DFT results

Q: What does detailed balance with unit sticking on optB88-vdW//rev-vdW-DF2 give for CH₃C(CH₃)O/γ-TiAl(110) (Al-terminated) (remark: the same calculation in rev-vdW-DF2 missed its lab check on binding energies)?
A: The log10 of the desorption rate constant in s⁻¹ at 200 °C is 1.1, the log10 of the desorption rate constant in s⁻¹ at 300 °C is 4.2 and the log10 of the desorption rate constant in s⁻¹ at 400 °C is 6.3.

Q: What does r2SCAN give for interstitial F at the 90° Shockley partial in silicon (Si) (space group Fd3̄m, cubic) (Burgers vector 1/6⟨112⟩, line along ⟨110⟩, glide plane (111), core structure: glide set, with the double-period reconstruction, one defect per 15.4 Å of line)?
A: The shortest bond length of F at the dislocation core in the +1 charge state is 1.81 Å, the Löwdin charge on F at the dislocation core in charge state +1 is -0.42 e, the core-centre distance of the minimum-energy site, charge +1 is 3.0 Å and the percentage excess in Voronoi volume, in the pristine core, at its preferred site in charge state +1 is 4.5 %.

Task: estimate the ωB97M-V//ωB97X-D3(BJ) result for the gas-phase dissociative electron attachment e⁻ + SnMe2Et → SnMeEt + CH3⁻ (remark: not checked against measurements).
Answer: thermochemical reaction threshold ΔE(0 K) 1.63 eV

Task: estimate the transition-state theory on optB88-vdW//r²SCAN+rVV10 result for MoCl5 adsorbed on a full inhibitor layer of CF3COOH (bound by CF3COOH → C2O2F3* + ½ H2; 5.6 per nm²), less one molecule per cell, on bare (100) face of TiN (1.78 nm² cell) (remark: not checked against measurements; with estimated vibrations).
Answer: log10(k_des/s⁻¹) for molecular desorption at 250 °C 12.2

Q: What does ωB97M-V//ωB97X-D3(BJ) give for gaseous TiF3(NMe2) (name: (dimethylamido)trifluorotitanium)?
A: The weight of Ti-centered 3d orbitals in the relaxed anion's excess-electron orbital is 80 %, the weight of F-centered 2p orbitals in the relaxed anion's excess-electron orbital is 10 %, the fraction of the excess-electron orbital not spanned by the occupied free-atom shells at the anion equilibrium geometry is 9 % and the rms radius of the anion orbital holding the extra electron after geometry relaxation is 1.1 Å.

Q: What does r2SCAN give for Ru at the Σ5 (001) twist GB in bcc Mo (one solute atom per 0.99 nm²) (remark: only its sign was checked against measurements)?
A: The Δ(2γ_int) per solute atom in the Rice-Wang model, solute in the as-cleaved position (negative = embrittling) is 0.35 eV and the ΔW_sep (solute at its as-cleaved surface site) is 0.06 J m⁻².

Task: estimate the PBEsol result for MgO in the rock-salt structure with Be occupying 3 of the 16 Mg sites in the cell (lowest arrangement found, stress-free, space group Cm, pseudocubic axes a ≤ b ≤ c) (remark: not checked against measurements; includes local shifts around the defects).
Answer: mean Mg polar displacement along the a axis 0.024 Å, polar displacement parallel to b averaged over magnesium sites 0.058 Å, average polar displacement of Mg along c 0.058 Å and polarization estimated from nominal ionic charges 31.6 μC cm⁻²

Task: estimate the HSE06 (partly with r²SCAN force constants) + T-matrix and Boltzmann transport result for F on O's site in wurtzite BeO (space group P63mc) (charge +1, no free-carrier scattering, 1e20 defects/cm³) (remark: the same calculation in r2SCAN missed its lab check on dopants that give free carriers; the defect's scattering is probably a little low).
Answer: ⟨τph-def⁻¹⟩ at 3 THz (IFC perturbation only) 0.21 ns⁻¹, ⟨τph-def⁻¹⟩ at 4 THz (IFC perturbation only) 0.73 ns⁻¹, ⟨τph-def⁻¹⟩ at 6 THz (IFC perturbation only) 9.9 ns⁻¹, ⟨τph-def⁻¹⟩ at 8 THz (IFC perturbation only) 35 ns⁻¹, ⟨τph-def⁻¹⟩ at 12 THz (IFC perturbation only) 54 ns⁻¹ and ⟨τph-def⁻¹⟩ at 16 THz (IFC perturbation only) 42 ns⁻¹

Q: What does r²SCAN+rVV10 give for Ge(111), with one H on each top Ge atom, after replacing 4.8 H per nm² by I (1.25 nm² cell) (remark: from a provisional projection)?
A: The ICOHP(I-Ge), mean for added I bonded to 1 Ge is -5.00 eV and the ICOBI bond index of the I–Ge bonds, averaged over added I with Ge coordination number 1 is 0.94.

Task: estimate the r²SCAN+rVV10 result for one CO molecule in amorphous SiOCN with 11% H (modelled as Si40O40N18C10H14) (at one cell's bottleneck, in a ring of 9 Si, 3 C, 3 N and 3 O atoms, centred 2.23 Å from the nearest atom of the undisturbed glass, closest contact O to H 2.38 Å) (remark: not checked against measurements; the glass is a bond-switching model; for the intact gas, which may also react with the glass; the barrier is only a lower bound for its path).
Answer: activation energy for permeation, from the gas phase to the top of the easiest path through the glass 0.66 eV, activation energy for diffusion, from the most stable site to the top of the easiest path through the glass 1.01 eV and zero-point vibrational energy correction to the permeation barrier height 0.05 eV

Task: estimate the RPBE ΔSCF on r²SCAN+rVV10 geometries result for an O atom (bonded to C) of intact adsorbed CO on pristine (010) facet of Pnma NiSi (smallest lattice constant b) (coverage 0.89 per nm²) (remark: not checked against measurements; the thin slab distorts; the surface is metastable, as it has a lower form).
Answer: O 1s core-level shift (CLS) from O bound to C in gas-phase CO after conversion to the vacuum scale by adding the adsorbate-free surface's work function -5.30 eV

Q: What does HSE06 (partly with r²SCAN force constants) + T-matrix and Boltzmann transport give for Bi on Ge's site in zinc-blende GeSi (space group F-43m) (ordered model, charge +1, no free-carrier scattering) (remark: the same calculation in r2SCAN missed its lab check on dopants that give free carriers; the real, disordered material conducts heat much less well)?
A: The 300 K lattice thermal conductivity at a defect density of 1E17 cm-3 is 131 W m⁻¹ K⁻¹, the κL at 300 K with 1 × 10¹⁸ defects/cm³ is 120 W m⁻¹ K⁻¹, the phonon thermal conductivity at 300 K and a defect density of 1 × 10¹⁹ cm⁻³ is 89.6 W m⁻¹ K⁻¹, the lattice thermal conductivity at 300 K for a defect concentration of 1 × 10²⁰ cm⁻³ is 44.7 W m⁻¹ K⁻¹ and the phonon thermal conductivity at 300 K and a defect density of 1 × 10²¹ cm⁻³ is 15.3 W m⁻¹ K⁻¹.

Q: What does ωB97X-D3(BJ) give for gaseous Hf(OMe)3(SMe)⁻ (doublet, anion of: (methanethiolato)trimethoxohafnium) (remark: the ion is at best metastable)?
A: The highest Hirshfeld spin population among the individual methoxo ligands is 0.04 and the Hirshfeld spin population on the methanethiolato ligand is 0.04.

Task: estimate the binary-encounter-Bethe (BEB) theory on Hartree-Fock orbitals with an ωB97M-V threshold result for gaseous SnF4(NCMe) (name: (acetonitrile)tetrafluorotin) (remark: not checked against measurements; its ionization threshold is unsure).
Answer: total ionisation cross section σ_ion for 15 eV electrons 0.178 Å², total ionisation cross section σ_ion for 20 eV electrons 1.61 Å², total ionisation cross section σ_ion for 30 eV electrons 5.49 Å², total ionisation cross section σ_ion for 50 eV electrons 9.59 Å², total ionisation cross section σ_ion for 70 eV electrons 11.2 Å² and total ionisation cross section σ_ion for 100 eV electrons 11.8 Å²

Q: What does r²SCAN+rVV10 give for t-Hf₀.₅Zr₀.₅O₂ (space group P42/nmc) with 12.5% W on the cation sublattice and 6.25% compensating cation vacancies per cation site (stress-free, one quasi-random Zr14Hf12W4O64 cell) (remark: the tetragonal cell is distorted, and is tetragonal only on average)?
A: The cell volume normalized per cation site is 33.38 Å3.

Q: What does r2SCAN give for Au migration by the interstitial mechanism in wurtzite AlN (space group P63mc) (path: the lowest for long-range travel within one plane, charge -1) (remark: a rival form or path lies close; not checked against measurements)?
A: The migration barrier at a hydrostatic volumetric strain of -1.5% is 0.568 eV, the migration barrier at a hydrostatic volumetric strain of +1.5% is 0.461 eV, the diffusion barrier at -2% equibiaxial strain in the (001) plane is 0.581 eV, the diffusion barrier at +2% equibiaxial strain in the (001) plane is 0.445 eV, the lowest migration barrier over all orientations with uniaxial stress along [100] giving -1% strain is 0.506 eV and the lowest migration barrier over all orientations with uniaxial stress along [100] giving +1% strain is 0.500 eV.

Task: estimate the HSE06 on r²SCAN geometries result for the extrinsic stacking fault on (111) in boron nitride (BN) (space group F4̄3m, cubic) (repeated every 52 Å) (remark: a shift away from the gap comes only from the repetition).
Answer: calculated band-gap shrinkage -0.002 eV, valence band edge shift with respect to the perfect crystal 0.032 eV and conduction band offset relative to the perfect crystal (positive upward) 0.035 eV

Q: What does scalar-relativistic r²SCAN give for a free pair of neutral indium and tellurium atoms (lowest electronic state found, classical scattering by the repulsive part of the potential, In striking Te at rest, by laboratory energy) (remark: not checked against measurements)?
A: The nuclear stopping cross section at 190 eV is 524 eV Å², the nuclear stopping cross section at 570 eV is 1030 eV Å², the nuclear stopping cross section at 1900 eV is 1960 eV Å² and the nuclear stopping cross section at 5699 eV is 3170 eV Å².

Task: estimate the PBEsol result for monoclinic Hf₀.₅Zr₀.₅O₂ (P21/c) alloyed with Si at 6.25% of the metal sites (clamped to the polar phase's (111) plane at +1% biaxial strain, in its own lowest orientation, one quasi-random Hf15Zr15Si2O64 cell) (remark: not checked against measurements; the monoclinic phase is strongly distorted).
Answer: calculated electronic band gap (counting any defect levels) 4.01 eV

Q: What does PBE0-D3(BJ)//ωB97X-D3(BJ) give for gaseous TaFCl4 (name: tetrachlorofluorotantalum) (remark: not checked against measurements)?
A: The IE_v is 11.22 eV, the adiabatic ionization energy is 10.32 eV, the EA_v is 1.83 eV, the EA (adiabatic) is 2.42 eV and the anion vertical detachment energy is 2.77 eV.

Q: What does r²SCAN+rVV10//rev-vdW-DF2 give for the loss of one H atom from adsorbed CH₃C(O)O to the Rh(111) surface, leaving CH₂C(O)O* and H* (remark: the same calculation in rev-vdW-DF2 missed its lab check; the slab's lower magnetic state isn't used)?
A: The Ea from the adsorbed reactant is 0.94 eV.

Task: estimate the PBEsol ΔSCF on HSE06 geometries result for a Si atom (bonded to 2 O at 1.62 Å, 1 N at 1.70 Å and 1 Si at 2.39 Å; bonded to the added N; 0.9 Å into the Si from the interface) at a regular Si-Si bond with added NH (charge 0; 1.4 Å into the Si from the interface) in a stack of SiO₂ film on the Si(001) substrate in model 2 (remark: atoms' shifts narrowly missed their lab check; one small model of the interface; the frozen core made Si's shifts 12% too large in test molecules).
Answer: Si 2p BE shift (zero at the mean line inside defect-free Si) 1.87 eV, Si 2p binding energy shift due to initial-state effects, relative to the line averaged over the silicon interior before the defect is introduced 0.84 eV and Si 2p XPS shift, screening part (ref. average peak position inside defect-free silicon) 1.03 eV

Task: estimate the r²SCAN+rVV10 result for an isolated slab with 5 metal-atom layers built from bulk P21/c HfO₂ in the (1̄01) orientation (bare) (remark: the same calculation in HSE06 missed its lab check; the k-mesh can miss a band edge).
Answer: ionization energy from the bulk VBM averaged over both surfaces 7.13 eV

Q: What does LAK with a full core hole on r²SCAN geometries give for an O atom (neighbours Zn at 2.05 Å (which has 4 O), Zn at 2.05 Å (4 O), Zn at 2.13 Å (3 O), In at 2.16 Å (5 O); 1.91 Å from the defect) at an O vacancy (charge 0; the missing O was bonded to 1 In and 3 Zn; nearest metals Zn at 1.4 Å, Zn at 1.8 Å, In at 2.0 Å, Zn at 2.5 Å and Zn at 3.1 Å) in amorphous In-Zn oxide (In:Zn = 1:3) (1 eV broadening, energy scale calibrated to ZnO's measured peak) (remark: not checked against measurements; a learned potential made the glass; the structure isn't a minimum in HSE06)?
A: The X-ray absorption cross-section σ at O K-edge peak 1 of 2 is 0.98 Mb and the O K-edge absorption cross section at the 2nd of 2 peaks is 0.46 Mb.